Q: What does DFT (r2SCAN) give for a Zn-on-Ni substitution (Zn_Ni) in Cr3Ni [Pm-3n] (on 1 of 8 sublattice sites)?
A: The substitution energy is 0.3 eV.

Task: estimate the DFT-PBEsol result for a Hf-on-W substitution (Hf_W) in scheelite-type BaWO4 [I4_1/a] (on 1 of 8 sublattice sites).
Answer: substitution energy 3.0 eV

Task: estimate the DFT-PBEsol result for a Pb-on-Rh substitution (Pb_Rh) in CsCl-type RhAl (on 1 of 16 sublattice sites).
Answer: substitution energy 5.6 eV

Task: estimate the hybrid DFT (HSE06) result for a Hg-on-Zn substitution (Hg_Zn) in SrCa2ZnO4 [Cmcm] (on 1 of 4 sublattice sites).
Answer: substitution energy 3.4 eV

Task: estimate the hybrid DFT (HSE06) result for Co substituting for Ti in L12 TiPt3 [Pm-3m] (1 in 8) (remark: doubtful).
Answer: substitution energy 1.5 eV

Task: estimate the PET-OMAD-S (machine-learned potential) result for an I-on-Te substitution (I_Te) in Pt3Bi4Te2 [P31m] (on 1 of 6 sublattice sites).
Answer: substitution energy 0.2 eV

Task: estimate the PET-OMat-S (machine-learned potential) result for La substituting for Sr (14-fold site) in Sr5Al6 [P-6m2] (1 in 20).
Answer: substitution energy -0.6 eV

Q: What does DFT (r2SCAN) give for a Tl-on-Ga substitution (Tl_Ga) in Hf4ZnGa [P4/mcc] (on 1 of 4 sublattice sites)?
A: The substitution energy is 1.8 eV.

Q: What does DFT-PBEsol give for a Zn-on-Ga substitution (Zn_Ga) in Ba4SrGaAl5 [P-6m2] (on 1 of 4 sublattice sites)?
A: The substitution energy is 0.6 eV.

Task: estimate the hybrid DFT (HSE06) result for an In-on-Si substitution (In_Si) in ordered Si0.5Ge0.25Sn0.25 [Fmm2] (on 1 of 16 sublattice sites) (remark: doubtful: it includes the strain energy of another functional's geometry).
Answer: substitution energy 0.6 eV

Task: estimate the SCAN+rVV10 result for an I-on-Se substitution (I_Se) in Al2GeSe [I-42d] (on 1 of 10 sublattice sites) (remark: doubtful: it includes the strain energy of another functional's geometry).
Answer: substitution energy 2.2 eV

Q: What does TM give for a Sn-on-Ti substitution (Sn_Ti) in L12 TiAl3 (on 1 of 8 sublattice sites)?
A: The substitution energy is 2.9 eV.